[DFT (r2SCAN)] CaAs2O6 [C2/m]: calculated E_g^dir = 3.869 eV